Calculated properties

Q: What does r2SCAN+U+rVV10 give for CaMnI4 (calcium manganese iodide) in C2/m?
A: The hole effective mass along b is 0.41 m_e and the hole effective mass along a direction 29° from [101] is 2.5 m_e.

Task: estimate the DFT-r2SCAN result for ScFe4Al in F-43m.
Answer: G 61.0 GPa, Young's modulus E 153 GPa, Poisson's coefficient ν 0.25, crystal density 5.95 g/cm3, bulk modulus B 102 GPa and elastic anisotropy (universal index) 0.78

Q: What does DFT-r2SCAN give for intermetallic BaMg9Pt2 in I4_1/amd?
A: The ΔH_f is -0.42 eV/atom.

Task: estimate the DFT-r2SCAN result for KAu(SO4)2 in C2/c.
Answer: C11 68.0 GPa, C12 7.3 GPa, C13 16.7 GPa, C22 31.4 GPa, C23 8.5 GPa and C33 89.5 GPa

Task: estimate the r2SCAN+rVV10 result for RbMg2TlBi2 in P4mm.
Answer: density-of-states mass of conduction electrons 1.8 m_e, conduction-band effective DOS at room temperature 6e+19 cm^-3, ΔE to next CB 1.29 eV, effective mass of holes 0.39 m_e, m_dh* 1.1 m_e and valence-band effective DOS at room temperature 3.1e+19 cm^-3

Task: estimate the DFT-HSE06 result for HfGe(BO3)2 in R-3.
Answer: theoretical energy gap 4.96 eV

Q: What does DFT-r2SCAN give for intermetallic Zr2RuPdBi2 in I-42d?
A: The average Bader charge of Zr is 1.57 e, the average Bader charge of Ru is -1.27 e, the average Bader charge of Pd is -1.18 e and the average Bader charge of Bi is -0.34 e.

Task: estimate the DFT-r2SCAN result for β-Gd2B4O9.
Answer: net spin moment 0.00 μB per atom

Q: What does DFT-r2SCAN give for ZnGa4Al4 in I4/mmm?
A: The absolute value of eQV_zz/h at the gallium nucleus is 6.07 MHz, the highest pure quadrupole resonance frequency of gallium is 3.10 MHz, the aluminum electric field gradient (V_zz) is -0.14 ×10²¹ V/m², the EFG asymmetry (Al) is 0.39, the absolute value of eQV_zz/h at the aluminum nucleus is 0.508 MHz and the highest pure quadrupole resonance frequency of aluminum is 0.148 MHz.

Task: estimate the r2SCAN+U result for Ce4IrBr5 in C2/m.
Answer: net spin moment 0.60 μB per atom

Task: estimate the DFT-r2SCAN result for Ba3CoON2 in P4/mmm.
Answer: cobalt electric field gradient (V_zz) -26.1 ×10²¹ V/m², EFG asymmetry (Co) 0.01, absolute value of eQV_zz/h at the cobalt nucleus 265 MHz, highest pure quadrupole resonance frequency of cobalt 56.8 MHz, oxygen electric field gradient (V_zz) -1.48 ×10²¹ V/m² and EFG asymmetry (O) 0.01

Task: estimate the DFT-r2SCAN result for intermetallic BaZn3Sn3 in R-3m.
Answer: electron occupation of the 5p subshell per barium atom 6.0, barium 5p band centre (filled states only, Fermi level at zero) -13.99 eV, electron occupation of the 3d subshell per zinc atom 10, zinc 3d band centre (filled states only, Fermi level at zero) -7.50 eV, electron occupation of the 5s subshell per tin atom 1.7 and tin 5s band centre (filled states only, Fermi level at zero) -6.77 eV